[PBEsol] Co2N (P42/mnm): calculated band gap = 0.00 eV
[HSE06] Ni5B2 (#65), ferromagnetic: calculated band gap = 0.00 eV
[HSE06+D3(BJ)] C8H6F3NO (#2): calculated band gap = 4.74 eV
[r2SCAN-L] Hf2SnS4Te2 (#156), -0.8% equibiaxial strain in (0001): calculated band gap = 0.00 eV
[HISS] BaPdSb2 (#63): calculated band gap = 0.00 eV
[r²SCAN] MnHgF2 (#12), +1% equibiaxial strain in (001): calculated band gap = 0.64 eV
[MS2] Cs2NaRhF6 (#225): calculated band gap = 2.71 eV
[GW (G0W0 from HSE06)] MgZrSi2O7 (#5): calculated band gap = 7.63 eV
[r²SCAN] Ti2CoAl3 (P63/mmc): calculated band gap = 0.00 eV
[M06-SX] SiSe2 (#164), +1.5% equibiaxial strain in (0001): calculated band gap = 1.36 eV; vs measured: unstrained SiSe2 (phase not stated): band gap 2.4 eV
[AM05] Mg2AuInS4 (#42): calculated band gap = 1.23 eV
[r²SCAN] V3Ir3Ge2Si (#189): calculated band gap = 0.00 eV